## AsCuZr₄ (P4/mcc)
GAM results
density of states N(E) averaged over approximately EF ± 0.4 eV: 0.926 states/eV per atom

## TiNb3Ir4Co4 (Imm2)
DFT (r2SCAN) results
formation energy from the elements: -0.42 eV/atom

## As₄GaIn₅Sb₂ (Pmm2), neutral missing As atom (site 2 of 4), 24-atom cell, from the pure elements
optPBE-vdW results
remark: doubtful: it includes the strain energy of another functional's geometry
formation enthalpy: 1.94 eV

## NpS2 (P4/nmm), P substituting for S (8-fold site), 1 in 16
DFT-PBEsol results
energy of substitution: -0.21 eV

## Mn₂SiW (P4/mmm), Ga dopant on a Si site, 1 in 8
DFT (r2SCAN) results
theoretical energy of the lowest unoccupied state relative to the highest occupied state: 0.000 eV

## Cl₆GeKV (P312), (112̄0) surface, 9.8 Å film
r2SCAN+rVV10 results
valence band maximum below the vacuum level: 6.02 eV

## MoPd₃Pt₃ (P6₃/m)
PET-OMAD-S (machine-learned potential) results
remark: without LO-TO splitting
highest-frequency Γ mode without LO–TO splitting: 224 1/cm

## F₆In₂MnZn (Fm3̄m), Sb dopant on a Mn site, 1 in 4
PBEsol+DMFT results
largest long-lived d-shell local moment in the paramagnetic state: 4.914 μ_B
largest instantaneous d-shell moment m_inst: 4.922 μ_B

## Cu₃MgS₂Te₂ (C2)
DFT-PBEsol results
density of states N(E) averaged over approximately EF ± 0.4 eV: 0.506 states/eV per atom

## Cd4Hg2SeSTe4 (C222)
DFT (r2SCAN) results
hole eff. mass (directional harmonic avg.): 0.108 m_e
polycrystalline shear modulus in the Voigt-Reuss-Hill approximation: 14.64 GPa
Hill-averaged Young's modulus: 39.61 GPa
enthalpy of mixing ΔH_mix from the I4̄m2 end members Cd₂HgSTe₂ and Cd₂HgSeTe₂: -0.231 meV/atom
Voigt-Reuss-Hill Poisson ratio ν_VRH: 0.353
longitudinal sound velocity vl (polycrystalline): 3.204 km s⁻¹

## stannite CZTS, Si dopant on a Sn site, 1 in 4
vdW-DF3-opt1 results
theoretical energy of the lowest unoccupied state relative to the highest occupied state: 0.186 eV

## AgAs₂Cs₄Cu (C2/m)
MS-PBEl results
formation energy from the elements: -0.32 eV/atom

## Ba₂Bi₃O₂Sr₄ (I4/mmm)
DFT-PBEsol results
volume: 31.8 Å^3/atom

## zinc metatitanate (P1̄), (001) surface, 10.0 Å film
hybrid DFT (HSE06) results
theoretical direct gap Eg,dir: 4.929 eV
lab value: bulk ZnTiO3 (R-3): band gap = 3.1 eV

## ordered Ga₀.₁₂₅Al₀.₈₇₅P (P4̄2m), neutral missing P atom (next to 3 Al and 1 Ga), 64-atom cell, from the pure elements
DFT (r2SCAN) results
formation enthalpy: 4.52 eV

## AsGaInSb (P4mm), (110) surface, 13.4 Å film
MACE-MPA-0 (machine-learned potential) results
surface energy σ: 0.16 J/m²

## As₅Ga₂In₆P₃ (P1), neutral missing In atom (site 5 of 6), 32-atom cell
DFT (r2SCAN) results
mean outward relaxation of the nearest neighbours around the defect: -0.238 Å
greatest distance moved by any host atom: 0.278 Å

## GeScTe, film, in (100) orientation,, about 10 Å thick (on the ordered crystal's own axes)
DFT-PBEsol results
work function: 4.39 eV

## Al₅Co₆Ti (Cmmm), neutral missing Al atom (site 3 of 3), 36-atom cell, from the pure elements
DFT (r2SCAN) results
formation enthalpy: 2.91 eV

## Al₃CrLa₂ (P6₃/mmc), (101̄0) surface, 14.8 Å film
DFT (r2SCAN) results
mean distance to the closest neighbouring atom: 2.959 Å
geometric slab thickness excluding atomic radii: 13.62 Å
shortest interatomic distance d_min: 2.755 Å

## Ba₂CuLiP₂ (P6̄m2), (112̄0) surface, 8.6 Å film
WC results
theoretical energy gap: 0.94 eV

## BiMg₂Pd (P4/mmm), neutral Pd on the Bi site, 32-atom cell, from the pure elements
optB88-vdW results
remark: doubtful: it includes the strain energy of another functional's geometry
formation enthalpy: -1.28 eV

## Al₃CaGe₂PdSr₂ (Amm2)
hybrid DFT (HSE06) results
density of states N(E) averaged over approximately EF ± 0.4 eV: 0.350 states/eV per atom
polycrystalline shear modulus in the Voigt-Reuss-Hill approximation: 42.03 GPa
Hill-averaged Young's modulus: 102.3 GPa
ω_max(Γ) of the simulation cell: 295.2 1/cm
enthalpy of mixing ΔH_mix from the P6̄2m end members Ca₃PdAl₃Ge₂ and Sr₃PdAl₃Ge₂: 4.327 meV/atom
Voigt-Reuss-Hill Poisson ratio ν_VRH: 0.217

## Cu₂PS₄ (I4̄2m), Sb dopant on a P site, 1 in 8
hybrid DFT (HSE06) results
remark: doubtful: it relaxed to a cell whose proportions differ from the given one's by over 8%
density of states N(E) averaged over approximately EF ± 0.4 eV: 0.511 states/eV per atom